splitting of SiH2SiH2SiH2* into SiH2SiH2* and SiH2* on the Mo5Si3(110) surface with silicon as the outermost layer by harmonic transition-state theory on r²SCAN+rVV10//rev-vdW-DF2 (remark: the same calculation in rev-vdW-DF2 missed its lab check on barriers; the saddle has no imaginary mode on a rigid slab) → log10 of the forward rate coefficient in s⁻¹ at 200 °C 4.9, log10 of the forward rate coefficient in s⁻¹ at 300 °C 6.2, log10 of the forward rate coefficient in s⁻¹ at 400 °C 7.2, log₁₀(k_−1/s⁻¹), reverse step, per site with θ = 1 for each reacting adsorbate, T = 300 °C 7.5
reaction cyclo[CH2CH2CH2CH2CH2]* → cyclo[CH2CH2CH2CH2CH]* + H* on Al/Cu-terminated θ-CuAl2(101) by harmonic transition-state theory on RPBE//rev-vdW-DF2 → log₁₀(k_−1/s⁻¹), reverse step, per site with θ = 1 for each reacting adsorbate, T = 300 °C 2.5, log10 of the reactive sticking coefficient at 300 °C -19.3
diamond (C), substitutional magnesium paired with substitutional oxygen, charge +2, spin 1, about C3v symmetry, nucleus: O with 3 C at 1.58 Å and 1 Mg at 1.77 Å, part of the defect, 3.03 Å from the atom with the most spin by DD-PBE0 on HSE06 geometries → isotropic hyperfine interaction with the oxygen-17 nucleus 9.56 MHz, ¹⁷O anisotropic HFCC A_aniso (A∥ = A_iso + 2A_aniso) 0.12 MHz, ¹⁷O quadrupolar coupling constant CQ 11.8 MHz, ∫(ρ↑ − ρ↓) dV over the atom's Voronoi cell 0.002 electrons
isolated slab of 5 cation layers cut parallel to the (001) plane of β-Ga2O3 (space group C2/m), hkl relative to a 12.2 Å × 3.0 Å × 5.8 Å cell, unpassivated by r²SCAN+rVV10 (remark: not checked against measurements) → surface stress along the 3.04 Å cell edge (tensile positive) -1.60 N/m, surface stress component perpendicular to the 3.04 Å axis (positive in tension) 2.62 N/m
In-Ga-O in the amorphous phase (In:Ga at. ratio 1:2), O atom (bonded to 1 In and 2 Ga at 1.85 to 2.21 Å), non-defective cell, melt-quench realization 6 by LAK on r²SCAN geometries (remark: such values missed their lab check; a learned potential made the glass) → nuclear quadrupole coupling constant C_Q of ¹⁷O 4.76 MHz
gaseous GeCl3(NH2), name: aminotrichlorogermane by G0W0@ωB97X-D3(BJ)//ωB97X-D3(BJ) → binding energy of occupied level 1 counted down from the HOMO, degenerate levels counted once 11.1 eV, binding energy of occupied level 2 counted down from the HOMO, degenerate levels counted once 11.9 eV, binding energy of occupied level 3 counted down from the HOMO, degenerate levels counted once 12.2 eV, binding energy of occupied level 4 counted down from the HOMO, degenerate levels counted once 12.6 eV, binding energy of occupied level 5 counted down from the HOMO, degenerate levels counted once 12.7 eV, binding energy of occupied level 6 counted down from the HOMO, degenerate levels counted once 14.4 eV
NbN in P-6m2, #187, diffusion of interstitial gold by PBEsol on r²SCAN geometries (remark: not checked against measurements) → Em in the (001) plane 2.26 eV, Em (3D) 3.27 eV, dissolution energy of Au at the rate-limiting saddle point (reference: bulk gold) 15.29 eV, ΔE (true interstitial − most stable form, on a host atom's site) 1.29 eV, Em for the direct interstitial mechanism, solute never residing on a host site 1.98 eV
TiN(100) (clean surface), surface Ti atom (bonded to 5 N, and to Cl of the adsorbate; 0.1 Å below the adsorbate-free surface's top heavy atom; one of 2 alike) beside the adsorbed product of the step TiCl3* → TiCl2* + Cl* (earlier: TiCl4 dissociates at its bond to Cl), adsorbate coverage of 0.86 per nm² by RPBE ΔSCF on r²SCAN+rVV10 geometries (remark: its lab check passed, but had no case like this; the product may have lower forms) → EB(Ti 2p3/2) − EB(substrate Ti 2p3/2) 0.09 eV
a-InGaZnO4 (6.9 OH/nm²), band of the Ga-O stretch of O bonded to Ga and Si (mixed with the Si-O stretch of O bonded to Ga and Si; one mode per cell) at the reacting site after the step O-H* + SiH3(NiPr2) → O-SiH3* + HNiPr2, lateral cell size 1.2 nm² by r²SCAN+rVV10 (remark: one small patch, and a learned potential made the glass; the product may have lower forms) → average bond length for the stretching mode 1.794 Å, longitudinal interatomic force constant (Cartesian IFC) of the bond 17.7 eV/Å², contrib. of named motion to band 67 %
reaction MoO2(acac)2* → MoO2(acac)* + acac* on Mo(111), acac: acetylacetonate by RPBE//rev-vdW-DF2 (remark: this method puts whole depositions too far uphill) → ΔEr (each adsorbed species calculated separately) -0.98 eV
aqueous oxidation of the Si-Sb bond of Si(OH)3-SbH2 (a cluster model of antimony-doped silicon) by H2O2, with 3 extra water molecules treated explicitly, 1 mol L⁻¹ etchant, oxidation via a multistep mechanism by ωB97M-V/SMD//B3LYP-D4 (remark: this method missed its lab check; the change with temperature is unreliable) → largest free energy barrier at 80 °C measured from the reactants or any preceding minimum 114.1 kJ/mol, log10 of the per-bond transition state theory rate in s⁻¹ at 80 °C in 1 M etchant -4.0
clean (110) surface of tungsten, C atom (in C5H5; bonded to H and 2 C, and to W of the surface; C-C 1.47 to 1.49 Å, C-surface W 2.13 Å; one of 2 alike) of the adsorbed product of the step CoCp2 → Co(C5H5)* + C5H5*, adsorbate coverage of 0.88 per nm² by PBEsol ΔSCF on r²SCAN+rVV10 geometries (remark: its lab check passed, but had no case like this; the product may have lower forms) → EB(C 1s) (EF = 0, calibrated to one experimental line) 283.82 eV
low-cristobalite SiO2(101) (single-silanol coverage: 4.9 nm⁻²), band of the bend of OH bonded to Hf (mixed with the Hf-O stretch of OH bonded to Hf; torsion of OH bonded to Si; one mode per cell) at the reacting site after the step Hf-O-H* + InMe3 → Hf-O-InMe2* + CH4 (earlier: HfCl4 binds at O-H and loses Cl as HCl, then H2O replaces the grafted group's Cl with OH, releasing HCl (three times)), lateral cell size 1.6 nm² by rev-vdW-DF2 (remark: not checked against measurements; the product may have lower forms) → integrated IR absorption intensity per cell, polarised along the surface normal 4.1 km/mol
Ni(CO)4 adsorbed on the mixed aluminum/nickel-terminated (110) face of NiAl already covered with 6.4 CO species per square nanometer, simulation cell of 0.94 nm² in the surface plane by rev-vdW-DF2 (remark: this method missed its lab check on clean surfaces; an adsorbed state may be short-lived; it binds differently on the clean surface) → adsorption energy penalty vs. the clean surface (positive = weaker binding) 1.40 eV
SiH3SiHSiH3 adsorbate on Ni/Si-terminated NiSi(111) with a preadsorbed iPr-amd density of 1.3 nm⁻², 1.54 nm² cell, iPr-amd: N,N'-diisopropylacetamidinate by rev-vdW-DF2 (remark: this method missed its lab check on clean surfaces; an adsorbed state may be short-lived; the clean surface's cell may differ in width) → adsorption energy penalty vs. the clean surface (positive = weaker binding) 0.23 eV
O3 adsorbed on the (111) surface of iridium precovered with 1.9 hfac per nm², 1.61 nm² cell, hfac: hexafluoroacetylacetonate by r²SCAN+rVV10//rev-vdW-DF2 (remark: the same calculation in rev-vdW-DF2 missed its lab check on clean surfaces; the layer rearranges into a higher form than its reference, and a lower one may exist; an adsorbed state may be short-lived; it may split as it lands) → surface binding energy of the adsorbate, Eb (negative if bound) -3.03 eV
Ga-Zn-O in the amorphous phase (Ga:Zn at. ratio 1:1), H atom (neighbours Ga at 1.54 Å (which has 3 O); nearest O at 2.76 and 2.77 Å) at an O vacancy holding one H (charge +1; as H on metal; the missing O was bonded to 2 Ga and 1 Zn; nearest metals Ga at 1.8 Å, Ga at 2.7 Å, Zn at 3.0 Å, Zn at 3.5 Å and Ga at 3.6 Å) by DFT (r2SCAN) (remark: such values missed their lab check, which had only other elements; a learned potential made the glass) → ²H quadrupolar coupling constant (C_Q) 0.078 MHz, quadrupolar asymmetry 0.04
magnesium and tantalum co-doped tetragonal-phase ZrO2 (P42/nmc), at 6.25% and 12.5% of cation sites, respectively, zero stress, one Zr26Ta4Mg2O64 special quasirandom structure (SQS) by DFT (LDA) (remark: not checked against measurements) → calculated Eg (counting any defect levels) 3.5 eV
SiH3N(CH3)2 adsorbed on Si-terminated IrSi(011) (axes b < a < c) precovered with 7.6 Si per nm², 1.57 nm² cell by RPBE//rev-vdW-DF2 (remark: the same calculation in rev-vdW-DF2 missed its lab check on clean surfaces; a pose with a barely broken bond is lower; an adsorbed state may be short-lived; it may split as it lands) → adsorption energy penalty vs. the clean surface (positive = weaker binding) 0.41 eV
In-Zn-O in the amorphous phase (In:Zn at. ratio 5:1), In atom (with a share of the trapped electrons; neighbours O at 2.09, 2.11 and 2.15 Å; nearest metal In at 2.78 Å; 4.36 Å from the defect) at interstitial H (charge -1; as a hydroxyl; nearest metals Zn at 2.2 Å, In at 2.3 Å, In at 2.6 Å, In at 2.8 Å and In at 3.4 Å) by r²SCAN ΔSCF (remark: not checked against measurements; a learned potential made the glass; it may ionize in a larger cell; metals trap two of the electrons, and in HSE06 such forms are almost never as stable as charge +1; without the cell's charged background, about 0.2 eV higher per unit of positive charge) → In 3d core-level binding energy shift relative to the In average in the defect-free film -0.51 eV
regular Si-O bond near the interface of SiO2 on Si(001), 0.5 Å into the Si from interface 1, total charge 0, reaction: Si-O + H2O → Si-OH + H-O by HISS (remark: one path at one site in one model; not checked against measurements) → forward barrier height 1.66 eV, activation energy of the reverse reaction 0.80 eV, reaction energy 0.86 eV
monoclinic ZrO2 in P21/c, Pt on Zr's site, net spin 2 μB at charge +2 and 1 μB at charge +1 by DD-r²SCAN (remark: the same atoms are lower as another defect; the host itself traps this carrier about as well) → trap level Et − Ev (2+/+) 0.60 eV, trap depth Ec − Et (2+/+) 5.41 eV
InP, sulfur-on-phosphorus substitution paired with an indium vacancy, charge 0, spin 1, about Cs symmetry, nucleus: In with 4 P at 2.54 to 2.57 Å, 2.56 Å from the atom with the most spin, mean of 2 alike by r²SCAN on HSE06 geometries (remark: the ground state is unsure; the isotropic part lacks core polarization; in a test radical the isotropic part was over 25% off the all-electron value) → ¹¹⁵In isotropic hyperfine constant -46.2 MHz, ¹¹⁵In dipolar hyperfine coupling T (A∥ = A_iso + 2T) -0.93 MHz
Sr and Si co-doped wurtzite GaN (25% and 25% of cation sites, respectively), zero stress, one Ga24Sr12Si12N48 special quasirandom structure (SQS) by r²SCAN+rVV10 → density 5.077 g/cm³, effective frequency of polar phonons polarized perpendicular to c 437 cm^-1, effective frequency of polar phonons polarised along c 386 cm^-1
zinc-blende AlP in F-43m, Li on Al's site by DFT (r2SCAN) → number of unpaired spins in charge state -1 1, number of unpaired spins in charge state -2 0.0
reaction of SiH2Cl2 with H2 to form SiH3Cl and HCl in the gas phase by PBE0-D3(BJ)//ωB97X-D3(BJ) → 298 K reaction enthalpy 80.9 kJ/mol
single Co atom adsorbed on a pseudomorphic Rh bilayer on Ru(0001) by DFT-PBEsol (remark: not checked against measurements; the added element's arrangement is assumed) → ΔE_hop, easy direction 0.293 eV
polar Pca2_1 ZrO2(001) slab between the Ti faces of two TiN(111) electrodes shorted together, 8 cation planes thick, rock-salt TiN strained to fit the film, abrupt single-domain model, polarization counted from cubic fluorite, with 1/2 H added for each outermost cation at its top interface, polarized away from the top interface by PBEsol on r²SCAN+rVV10 geometries (remark: not checked against measurements; includes any change in the interface's reconstruction) → H incorporation energy at the interface vs. the stoichiometric interface and H2 at 0 K (uncorrected) -0.76 eV per H added
In0.5Ga0.5As(110) (clean surface), surface In atom (bonded to 3 As, and to 2 O of the adsorbate; 2.4 Å below the adsorbate-free surface's top heavy atom) beside intact adsorbed RuO4, adsorbate coverage of 0.69 per nm² by HSE06 ΔSCF on r²SCAN+rVV10 geometries (remark: its lab check passed, but had no case like this; the alloy is an ordered stand-in; its calibration, in a metal, may not carry over; a bond of the surface opens) → In 3d5/2 binding energy (referenced to the vacuum level of the adsorbate-free surface, calibrated to one measured line) 449.02 eV
baddeleyite-type HfO2, lanthanum-on-hafnium substitution paired with a zirconium-on-hafnium substitution, charge 0, spin 1/2, about C1 symmetry, nucleus: Zr with 7 O at 1.97 to 2.27 Å, part of the defect, 3.89 Å from the atom with the most spin by DD-PBE0 on HSE06 geometries (remark: the isotropic part lacks core polarization) → anisotropic component (A∥ − A_iso)/2 of the ⁹¹Zr hyperfine tensor -0.08 MHz
Ge, substitutional yttrium, at the measured lattice, charge 0, spin 1/2, about C3v symmetry, nucleus: Ge with 4 Ge at 2.46 to 2.52 Å, 2.52 Å from the atom with the most spin, mean of 3 alike by PBEsol on HSE06 geometries (remark: this charge is never the stable one; probably depends on the cell's size; sensitive to the k-mesh) → ∫(ρ↑ − ρ↓) dV over the atom's Voronoi cell 0.027 electrons
the aqueous cleavage of the Si-Cl bond of Si(SiH3)3-Cl (a cluster model of silicon after a halogen's etch) by HF, 2 further explicit waters, etchant at 1 mol/L, associative path by r²SCAN-D4/SMD//B3LYP-D4 (remark: this method missed its lab check) → Gibbs free energy of the reactant complex relative to the separated reactants at 25 °C 32.9 kJ/mol, ΔG‡(TS1) vs. separated reactants (Si–F formation + H transfer, 25 °C) 32.1 kJ/mol, Gibbs free energy of the intermediate (adduct) relative to the separated reactants at 25 °C 27.4 kJ/mol, G_rel of transition state 2 (H transfer and Si–Cl bond rupture, 25 °C, zero at the isolated reactants) 59.4 kJ/mol, G_rel of the product complex (25 °C, reference: infinitely separated reactants) 9.4 kJ/mol